Compound & Space group & Case & Functional & Remark & Result \\
\hline
alpha-Al2O3 & R-3c & Hf on Al's site next to Zr on Al's site, charge -1, spin 1/2, about C1 symmetry, nucleus: O with 3 Al at 1.83 to 2.12 Å and 1 Hf at 2.12 Å, 3.29 Å from the atom with the most spin & HSE06 & - & isotropic ¹⁷O hyperfine coupling a -5.27 MHz; axial ¹⁷O hyperfine coupling b (A∥ = a + 2b) -4.03 MHz; quadrupole coupling eQVzz/h of ¹⁷O 2.72 MHz; field-gradient asymmetry η 0.57; net spin on the atom (in its Voronoi cell) 0.048 electrons; net s spin on the atom (in its PAW sphere) 0.001 electrons \\
monoclinic zirconia & P2₁/c & Nb_Zr-C_O, charge -2, spin 1/2, on the O site with 4 Zr at a mean 2.21 Å, about C1 symmetry, nucleus: O with 3 Zr at 2.14 to 2.25 Å and 1 Nb at 2.20 Å, 2.2 Å from the atom with the most spin & r2SCAN on HSE06 geometries & in a test radical the isotropic part was over 25% off the all-electron value & isotropic ¹⁷O hyperfine coupling a -5.13 MHz; axial ¹⁷O hyperfine coupling b (A∥ = a + 2b) -3.85 MHz \\